hexagonal Bi2In6Ni in No. 189
functional: PBEsol
remark: doubtful
density of states within about 0.2 eV of the Fermi energy: 0.419 states/eV per atom

tetragonal Ag8Sb (100) surface in No. 139, 4.3 Å thick film
functional: r²SCAN
density of states within about 0.2 eV of the Fermi energy: 0.385 states/eV per atom

tetragonal AlAgZr in No. 107
functional: PBEsol
density of states within about 0.2 eV of the Fermi energy: 0.492 states/eV per atom
average electron speed at the Fermi level: 4.367 10⁵ m/s
Hill-averaged shear modulus G_H: 55.29 GPa
VRH Young's modulus: 143.1 GPa
C11: 164.4 GPa
C12: 88.92 GPa

rhombohedral Cu3Ag2 (10-11) surface in No. 166, 9.4 Å thick film
functional: MS-PBEl
density of states within about 0.2 eV of the Fermi energy: 0.281 states/eV per atom

CaPt3P in I4mm, (100) surface, 6.0 Å film
functional: PBEsol
remark: doubtful
density of states within about 0.2 eV of the Fermi energy: 0.440 states/eV per atom

CsCl-type TlLi
functional: LDA
density of states within about 0.2 eV of the Fermi energy: 0.348 states/eV per atom
average electron speed at the Fermi level: 12.94 10⁵ m/s

orthorhombic Ni5Pt6Si (010) surface in No. 65, 17.3 Å thick film
functional: r2SCAN+rVV10
density of states within about 0.2 eV of the Fermi energy: 0.945 states/eV per atom
spin polarisation in the vicinity of the Fermi level: -63.55 %
largest on-site spin moment: 1.084 μB

orthorhombic La3PAs2 (001) surface in No. 71, 12.9 Å thick film
functional: BEEF-vdW
density of states within about 0.2 eV of the Fermi energy: 0.206 states/eV per atom

Co3Pd, (0001) film, about 8 Å thick, with Cu for the outermost Pd
functional: HSE06
density of states within about 0.2 eV of the Fermi energy: 0.251 states/eV per atom
spin polarisation in the vicinity of the Fermi level: -22.43 %
largest on-site spin moment: 2.203 μB

monoclinic Au2Pd6Pt (001) surface in No. 12, 15.8 Å thick film
functional: PBEsol
density of states within about 0.2 eV of the Fermi energy: 1.673 states/eV per atom

MgHfAs2 in R-3m, (10-10) surface, 4.4 Å film
functional: LDA
density of states within about 0.2 eV of the Fermi energy: 0.356 states/eV per atom

tetragonal Cu3Ir in No. 129
functional: LDA
density of states within about 0.2 eV of the Fermi energy: 0.428 states/eV per atom

ScRuPtSn in I-4m2
functional: HSE06
density of states within about 0.2 eV of the Fermi energy: 0.209 states/eV per atom
average electron speed at the Fermi level: 9.370 10⁵ m/s

tetragonal Ru5NbSi4 (110) surface in No. 123, 6.2 Å thick film
functional: r²SCAN
remark: doubtful
density of states within about 0.2 eV of the Fermi energy: 0.429 states/eV per atom

L12 Ir3Ti (111) surface in No. 221, 8.9 Å thick film
functional: HSE06
density of states within about 0.2 eV of the Fermi energy: 0.715 states/eV per atom

tetragonal Ag2Au2La (101) surface in No. 139, 11.5 Å thick film
functional: HSE06
density of states within about 0.2 eV of the Fermi energy: 0.374 states/eV per atom